DFT results

## tetragonal ordered Sr0.25Ca0.75S [#123]
r²SCAN results
minimum optical phonon frequency ω_min at the Γ point (imaginary modes negative): 75.36 cm⁻¹
Tr(κ_L)/3 at 300 K: 11.26 W m-1 K-1
lattice thermal conductivity perpendicular to the c axis at 300 K: 13.05 W m-1 K-1
κ_ph ∥ c at 300 K: 7.675 W m-1 K-1
average κ_L at 300 K (isotopically pure): 11.58 W m-1 K-1

## hexagonal Al2Pt4TiY [#187]
v2-sregTM results
mean density of states in a window of roughly ±0.2 eV centred on E_F: 0.654 states/eV per atom

## tetragonal Zn2GeTe4 [#121], -1.5% uniaxial deformation along [100]
MACE-MPA-0+D3(BJ) (machine-learned potential) results
strain energy: 0.382 meV atom⁻¹
axial stress under uniaxial loading (tensile positive): -0.280 GPa

## monoclinic SbTe5 [#10]
PET-OMAD-S (machine-learned potential) results
cell volume per atom: 31 Å³/atom

## tetragonal AgHfSc2 [#123]
PBEsol results
density: 7.550 g/cc
mean nearest-neighbour distance: 3.002 Å
a-axis length: 3.178 Å
c-axis lattice parameter: 8.193 Å
mean distance d_avg of the 12 nearest atoms from the Ag site: 3.035 Å

## orthorhombic Cd4Mg2S5Se [#25]
r²SCAN results
harmonic mean of the directional hole effective masses: 0.500 m_0

## tetragonal TlAg2BSe4 [#82]
PBEsol results
cell volume per atom: 23 Å³/atom

## Al3P2As [Imm2]
PBEsol results
enthalpy of formation: -0.5 eV/atom